Crystal	Space group	Case	Functional	Unrelaxed separation energy at an opening displacement of 0.25 Å [J/m²]	Unrelaxed separation energy at an opening displacement of 0.45 Å [J/m²]	Unrelaxed separation energy at an opening displacement of 0.5 Å [J/m²]	Unrelaxed separation energy at an opening displacement of 0.65 Å [J/m²]	Unrelaxed separation energy at an opening displacement of 0.9 Å [J/m²]	Unrelaxed separation energy at an opening displacement of 1.4 Å [J/m²]
Cu	Fm-3m	cleavage through a sheet of Sc on Cu sites in the (111) plane, 4.52 Sc per nm² or 1 per 4 primitive cells of the plane, neutral cell, cut between atomic planes 2.06 Å apart	r2SCAN meta-GGA	0.244	0.614	0.714	1.009	1.459	2.117